Simulation summary

Compound & Symmetry & System & Theory & Remark & Result \\
\hline
amorphous In-Ga-Zn oxide (In:Ga:Zn = 1:3:6) & - & Zn atom (bonded to 5 O at 1.90 to 2.48 Å), defect-free, quenched sample 1 & r2SCAN meta-GGA & such values missed their lab check; a learned potential made the glass; the sign means little, as η is near 1 & ⁶⁷Zn quadrupole coupling C_Q (eQV_zz/h) -14.0 MHz; electric field gradient asymmetry parameter 1 \\
a shorted capacitor of polar (Pca21) Hf0.5Zr0.5O2 (001) between Si-ended MoSi2(001) electrodes & - & 8 cation planes thick, ordered alloy, tetragonal MoSi2 strained to fit the film, abrupt single-domain model, polarization counted from cubic fluorite, polarized from bottom to top, with one O moved from the film's outermost layer into the electrode at the bottom interface, one per 53 Å², neutral cell, planes counted from the interface that the polarization points away from & r2SCAN+rVV10 & not checked against measurements & mean Bader charge per cation in cation plane 1 2.51 e; mean Bader charge per cation in cation plane 2 2.67 e; mean Bader charge per cation in cation plane 3 2.67 e; mean Bader charge per cation in cation plane 4 2.67 e; mean Bader charge per cation in cation plane 5 2.67 e; mean Bader charge per cation in cation plane 6 2.67 e \\
Rh & Fm-3m & under (111)[-1-12] shear, all other stress components relaxed & r2SCAN meta-GGA & - & minimum eigenvalue of the acoustic tensor at 17.5% shear strain 30.1 GPa \\
baddeleyite (ZrO$_2$) & - & O interstitial, charge +2, atom: Zr with 8 O at 2.05 to 2.29 Å, 2.3 Å from the defect & HSE06 ΔSCF on r2SCAN geometries & such values missed their lab check, which had only other elements & binding-energy shift of the Zr 3d photoemission peak from its position in the defect-free material 0.72 eV \\
an isolated pair of neutral H and Pd atoms & - & lowest electronic state found, the interaction energy over the bare nuclei's repulsion & scalar-relativistic r2SCAN & not checked against measurements & screening function Φ(R = 0.6 Å) 0.0503; screening function Φ(R = 0.7 Å) 0.0316; screening function Φ(R = 0.8 Å) 0.0192; screening function Φ(R = 0.9 Å) 0.0107; screening function Φ(R = 1 Å) 0.00477; screening function Φ(R = 1.1 Å) 0.000600 \\
SiMe3Cl adsorbed on hydroxylated α-Al2O3(0001), with 15.3 bridging OH per nm² & - & coverage 0.73 per nm², intact & RPA@PBEsol//r2SCAN+rVV10 & not checked against measurements & adsorption energy E$_{ads}$ (negative = exothermic) -0.35 eV \\
methylated amorphous SiO$_2$ with 2.8 Si-CH$_3$/nm² and 1.4 OH/nm² (model of SiOCH) & - & reaction O-H* + HfCl4 → O-HfCl3* + HCl at a full inhibitor layer of acetic acid (bound by AcOH + OH* → C2H3O2* + H2O; 0.7 per nm²), A = 1.45 nm², P = 10 Pa & transition-state theory on r2SCAN+rVV10 & not checked against measurements; one patch of a glass that a learned potential made; the slab may have a lower form; with estimated vibrations & log10 of the site-normalized net reaction rate in s⁻¹ at 150 °C, with competing channels neglected -3.1; log10 of the site-normalized net reaction rate in s⁻¹ at 250 °C, with competing channels neglected -2.5; log10 of the site-normalized net reaction rate in s⁻¹ at 350 °C, with competing channels neglected -2.1 \\
AlCl₃ adsorbed on a clean amorphous InGaZnO₄ surface & - & intact molecule, surface coverage 0.86 nm^-2 & ωB97M-V//r2SCAN+rVV10 & not checked against measurements; one small patch, and a learned potential made the glass; counts from the monomer, though the vapour can be largely dimers & adsorption energy E$_{ads}$ (negative = exothermic) -3.98 eV \\
MgO & Fm-3m & Ti-on-Mg substitution, +2 charge state, 1 × 10²⁰ defects per cm³, excluding phonon scattering by free carriers & r2SCAN + T-matrix and Boltzmann transport & this method missed its lab check on dopants that give free carriers; the defect's scattering is probably a little low & lattice thermal conductivity (T = 300 K, boundary mean free path Λ$_b$ = 20 nm) 16.8 W/m-K; lattice thermal conductivity (T = 300 K, boundary mean free path Λ$_b$ = 100 nm) 26.5 W/m-K; lattice thermal conductivity (T = 300 K, boundary mean free path Λ$_b$ = 1000 nm) 36.1 W/m-K \\
free-standing α-PbO$_2$-type (Pbcn) SnO$_2$(110) slab with 4 cation layers & - & clean slab, indexed to a 4.7 × 5.7 × 5.2 Å bulk cell & one-shot HSE06 on r2SCAN+rVV10 orbitals and geometries & not checked against measurements & surface energy γ (mean of both faces) 1.40 J/m²; energy relative to bulk rutile (P42/mnm) 484.0 meV per cation; energy of the parent bulk crystal relative to bulk rutile (P42/mnm) 59.5 meV per cation \\
m-HfO$_2$ (-101) slab in vacuum (P21/c, 6 cation layers) & - & pristine surface & r2SCAN+rVV10 & not checked against measurements; the k-mesh can miss a band edge & E$_{vac}$ − E$_{CBM}$(bulk) averaged over both faces 2.26 eV \\
isolated neutral In–Tl atom pair & - & lowest state found, head-on (180° c.m. scattering), c.m. energies & scalar-relativistic PBE0 & not checked against measurements & closest-approach distance at 300 eV 1.027 Å; closest-approach distance at 1000 eV 0.768 Å; closest-approach distance at 3000 eV 0.565 Å \\
SiC & F-43m & coherent twin interface on the (111) plane, rotation-type twin, boundary-to-boundary separation 35 Å & r2SCAN meta-GGA & not checked against measurements; a shift away from the gap comes only from the repetition; not converged with the faults' spacing & calculated band gap reduction -0.050 eV; valence band edge shift with respect to the perfect crystal 0.018 eV; conduction band minimum relative to that of the pristine bulk 0.067 eV \\
an O vacancy near the interface of amorphous Al2O3 on amorphous In3GaZn2O8 & - & 1.4 Å into the amorphous Al2O3 from interface 2, total charge +1, reaction: H in the O vacancy → the vacancy + H on a nearby anion & r2SCAN meta-GGA & one path at one site in one model; the products have a lower arrangement; not checked against measurements & reverse activation energy 0.60 eV; E$_{FS}$ − E$_{IS}$ 1.41 eV \\
Ca-alloyed SrTiO$_3$ perovskite with 4 Ca on the Sr sublattice per 8 formula units & - & single SQS, (110) film under 0% biaxial strain, space group Pm, pseudocubic axes a ≤ b & DFT-LDA & not checked against measurements; for one orientation of the dopants & a-axis lattice constant 3.800 Å; b 3.849 Å; cell length c 3.823 Å; V per formula unit 55.91 Å³ \\
c-C(CHCH)CHCHCHCH/Mo(110) & - & - & r2SCAN+rVV10//rev-vdW-DF2 & the same calculation in rev-vdW-DF2 missed its lab check & energy of formation from CH$_4$(g) and H$_2$(g) 5.52 eV \\
c-In$_2$O$_3$ & - & As-on-In substitution, In site with S$_6$ symmetry, charge state +2 & r2SCAN meta-GGA & - & shortest As–O distance around As (×6) 1.89 Å; As–O stretching force constant for the 6 nearest O neighbors 4.1 eV/Å² \\
wurtzite AlN & P6$_3$mc & Al antisite on the N site, charge +3, spin 1/2, about C1 symmetry, nucleus: Al with 4 N at 1.87 to 1.91 Å, 4.68 Å from the atom with the most spin & HSE06 hybrid DFT & this charge is never the stable one; the isotropic part lacks core polarization & isotropic ²⁷Al HFCC 24.1 MHz; axial part b of the aluminum-27 hyperfine interaction (A∥ = A$_{iso}$ + 2b) 2.02 MHz \\
dissociation step HI(a) → H(a) + I(a) on CsCl-type RuSi(110) terminated by both Ru and Si & - & - & harmonic transition-state theory on rev-vdW-DF2 & this method missed its lab check on barriers; the saddle is mainly another motion than the bond's breaking & log₁₀ of the forward rate constant k$_f$ (s⁻¹) at 200 °C 12.2; log₁₀ of the forward rate constant k$_f$ (s⁻¹) at 300 °C 12.2; log₁₀ of the forward rate constant k$_f$ (s⁻¹) at 400 °C 12.2; log10 of the reverse rate constant in s⁻¹ at 300 °C, per site at unit coverages 1.5; log10 of the reactive sticking probability at 300 °C 0.0 \\
gas-phase dissociative ionization e⁻ + SiCl(OMe) → SiCl⁺ + OCH3 + 2 e⁻ & - & - & ωB97M-V//ωB97X-D3(BJ) & not checked against measurements & thermochemical threshold at 0 K 11.95 eV \\
aqueous conversion of [Co(C2H7O7P2)(H2O)4]⁺ (octahedral, quartet, ligand bound by 2 phosphoryl O, protonated at alcohol O and phosphoryl O ×3) to [Co(C2H7O7P2)(H2O)5]⁺ (octahedral, quartet, ligand bound by 1 phosphoryl O, protonated at alcohol O and phosphoryl O ×3) & - & balanced by liquid water; ligand, in any protonation state: 1-hydroxyethane-1,1-diphosphonate & PBE0-D3(BJ)/SMD//B3LYP-D4 with no outer waters & not checked against measurements & standard-state Gibbs free energy change (25 °C) 0.5 kJ/mol \\
parallel-stacked PtSe$_2$ (top)/SnS$_2$ (bottom) bilayer in the AbC AbC configuration & - & registry given bottom first, anions in caps, strained to a shared lattice constant a & r2SCAN+rVV10 & not checked against measurements & VBM energy at 0.10 of the way from Γ to K, with the vacuum level above the slab set to zero -5.939 eV; proportion of the valence-band-edge state localised in layer 1 from the bottom 0.00 %; proportion of the valence-band-edge state localised in layer 2 from the bottom 100 %; CBM at M vs. vacuum (top surface) -5.265 eV; layer 1 character of the conduction-band minimum (bottom layer = 1) 95 %; layer 2 character of the conduction-band minimum (bottom layer = 1) 5 % \\
Co$_2$(CO)$_8$ on an initially clean (111) surface of CoSi$_2$, topmost layers Si-Co-Si & - & adsorbed as the whole molecule, 0.91 per square nanometre & r2SCAN+rVV10 & at best metastable, as a reacted form is lower in r2SCAN+rVV10 & adsorbate net charge from Bader analysis -0.94 e; Δφ upon adsorption -0.50 eV \\
clean (111) surface of copper & - & reaction [C4H9S]* + Ru(EtCp)2 → EtCp* + [C4H9S]Ru(EtCp) (Ru(EtCp)2 = bis(ethylcyclopentadienyl)ruthenium) at a full inhibitor layer of butanethiol (bound by BuSH → C4H9S* + ½ H2; 6.1 per nm²), A = 1.48 nm², P = 10 Pa & transition-state theory on r2SCAN+rVV10 & not checked against measurements; a surface atom is drawn up, over an unknown barrier; an inhibitor lifts off the surface, over an unknown barrier; from a constrained structure, not a true saddle; includes a rearrangement of the surface; the final products' energy is unknown; the top may be a constrained point on the way into the layer; with estimated vibrations & log10 of the site-normalized net reaction rate in s⁻¹ at 150 °C, with competing channels neglected -48.9; log10 of the site-normalized net reaction rate in s⁻¹ at 250 °C, with competing channels neglected -39.7; log10 of the site-normalized net reaction rate in s⁻¹ at 350 °C, with competing channels neglected -33.4 \\
Ni$_3$Si & Pm-3m & r²SCAN geometry & LAK + Boltzmann transport with a constant mean free path & the same calculation in r2SCAN missed its lab check; the mean Hall coefficient's sign depends on the scattering that is assumed & ordinary low-field Hall coefficient R$_H$ at 295 K (negative for electrons) 0.666 ×10⁻¹⁰ m³/C \\
an isolated pair of neutral S and Pb atoms & - & lowest electronic state found, relative to the separate atoms & scalar-relativistic r2SCAN & not checked against measurements; lacks spin-orbit coupling, which matters here & interatomic potential energy U(r) at r = 1 Å 154.7 eV; interatomic potential energy U(r) at r = 1.1 Å 100.8 eV; interatomic potential energy U(r) at r = 1.2 Å 66.19 eV; interatomic potential energy U(r) at r = 1.3 Å 43.11 eV; interatomic potential energy U(r) at r = 1.4 Å 27.30 eV; interatomic potential energy U(r) at r = 1.5 Å 16.35 eV \\
an extra Mo atom in amorphous TiO2 & - & charge +3, mean over cells & r2SCAN meta-GGA & a learned potential made the glass & Q$_{Bader}$(Mo) at the initial minimum of the migration path 2.10 e; net spin moment at the start of migration 1.7 Bohr magnetons; d$_{NN}$(Mo) in the initial state of migration 2.02 Å; strain energy of the glass in the initial state of migration 3.93 eV \\
gaseous Mo(OMe) & - & name: methoxomolybdenum & binary-encounter-Bethe (BEB) theory on Hartree-Fock orbitals with an ωB97M-V threshold & not checked against measurements; Hartree-Fock's electronic state may differ from DFT's & 8 eV total electron ionisation (EI) cross-section 0.160 Å²; 10 eV total electron ionisation (EI) cross-section 0.617 Å²; 12 eV total electron ionisation (EI) cross-section 1.34 Å²; 15 eV total electron ionisation (EI) cross-section 2.65 Å²; 20 eV total electron ionisation (EI) cross-section 4.77 Å²; 30 eV total electron ionisation (EI) cross-section 7.53 Å² \\
hexagonal La2O3 & P-3m1 & Y on La's site, net spin 0 μB at charge 0 and 1 μB at charge -1 & HISS & the host also self-traps holes; such values missed their lab check & vertical optical emission energy, defect to valence band, charge -1 before capture 4.67 eV \\
rutile TiO2 with 2 Y for Ti and 1 O vacancy in 8 formula units & - & lowest arrangement found, (001) film at 0% biaxial strain, space group Imm2, the ideal rutile cell's axes a ≤ b & DFT (PBEsol) & not checked against measurements; undoped rutile TiO2 comes out much too soft; includes local shifts around the defects & average a-axis polar displacement of titanium atoms 0.083 Å; mean Ti polar displacement ⟨u$_b$⟩ 0.083 Å; average polar displacement of Ti along c 0.000 Å; ionic polarization calculated from formal charges 10.3 μC/cm2 \\
gaseous MgCl(NH2) & - & name: amidochloromagnesium & binary-encounter-Bethe (BEB) theory on Hartree-Fock orbitals with an ωB97M-V threshold & not checked against measurements & maximum total electron ionization cross section σ$_{max}$ 8.63 Å²; electron kinetic energy at the ionisation cross-section peak (E$_{peak}$) 66 eV \\
clean GaAs(001)-c(4×4)α & - & neutral C atom on As's site, 1.28 nm² cell & rev-vdW-DF2//r2SCAN+rVV10 & r2SCAN+rVV10 missed its lab check; may include the trapping of the dopant's carrier & segregation energy from the eighth atomic layer to the top atomic layer (negative if favourable) 0.60 eV; segregation energy from the eighth atomic layer to the second atomic layer (a fourfold site) (negative if favourable) -0.07 eV; segregation energy from the eighth atomic layer to the second atomic layer (a fourfold site next to two anions) (negative if favourable) 0.32 eV; segregation energy from the eighth atomic layer to the second atomic layer (a threefold site) (negative if favourable) 0.72 eV; segregation energy from the eighth atomic layer to the second atomic layer (a threefold site next to one anion) (negative if favourable) 0.43 eV; segregation energy from the eighth atomic layer to the fourth atomic layer (negative if favourable) -0.27 eV \\